Within GAM, CuScSrTe3 (Cmcm, no. 63) is found to have a CBM effective mass of 0.66 m_0.

A neutral In vacancy (site 1 of 2) in FeRh4ZnIn2 (P4/mmm) (32-atom cell) was studied in DFT (r2SCAN), where its mean outward displacement of first-shell atoms from the defect site equals -0.086 angstrom and its largest displacement magnitude among host-lattice atoms equals 0.086 angstrom.

PtCo5Rh2Ru2 (C2/m, no. 12) was studied in DFT (r2SCAN), where its net magnetic moment μ equals 1.2 μ_B/atom.

Within DFT-LDA, a Zr atom occupying a Hf lattice site in CuIr3Hf4 (I4/mmm, no. 139) (dopant: Zr, 25%) is found to have a mean density of states in a window of roughly ±0.4 eV centred on EF of 0.610 states/eV per atom.

The (110) surface of Ta5Mo4Ni (P4/mmm) (9.0 Å film) was studied in r2SCAN+rVV10, where its surface energy per unit area equals 3.1 J/m^2.

Within hybrid DFT (HSE06), a neutral O vacancy (site 4 of 8) in Ga2Mg3GeO8 (Cm, no. 8) (supercell of 28 atoms) is found to have a calculated largest energy gap near the Fermi level of 3.138 eV and a calculated highest occupied to lowest unoccupied eigenvalue gap of 3.138 eV.

a (11-20)-oriented IrRu3 surface (P-6m2, no. 187) (8.1 Å thin film) was studied in PET-OMat-S (machine-learned potential), where its surface energy per unit area equals 3.2 J/m^2.

Within DFT (PBEsol), the (010) surface of In3Al2N2P3 (Imm2) (5.8 Å film) is found to have a calculated Eg of 0.2 eV.

Within DFT (PBEsol), a (110)-oriented Al4Sc5La surface (P4/mmm, no. 123) (9.5 Å thin film) is found to have a mean density of states in a window of roughly ±0.2 eV centred on EF of 0.889 states/eV per atom.

a (010)-oriented Pd5Fe surface (Cmmm, no. 65) (22.9 Å thin film) was studied in PET-OMat-S (machine-learned potential), where its surface energy per unit area equals 1.5 J/m^2.

Within DFT (r2SCAN), a Ru atom occupying an Y lattice site in BiY2O2 (I4/mmm, no. 139) (site fraction 1/10) is found to have a mean density of states in a window of roughly ±0.4 eV centred on EF of 0.215 states/eV per atom, a spin polarization P close to the Fermi level of -31.61 % and a net spin magnetic moment per cell of 2.33 Bohr magnetons.

AlLiRb2F6 (P-3m1, no. 164) was studied in hybrid DFT (HSE06), where its calculated Eg equals 9.1 eV.

Nb2S9 (P-1, no. 2) was studied in rVV10, where its heat of formation equals -0.7 eV/atom.

A neutral Ir vacancy in In4CuIr (P4/mmm, no. 123) (24-atom cell, chemical potentials of the pure elements) was studied in DFT (r2SCAN), where its defect formation enthalpy ΔHf equals 1.1 eV.

AlFe3 (Immm, no. 71) was studied in DFT (PBEsol), where its longitudinal wave velocity of the polycrystalline aggregate equals 6.511 km s⁻¹, its aggregate shear-wave velocity VS equals 3.480 km s⁻¹ and its Debye temperature from elastic constants equals 515.0 K.

Ru substituting for Si in CdI2-type SiS2 (P-3m1) (1 in 9) was studied in r2SCAN+D3(BJ), where its substitutional energy equals 1.0 eV.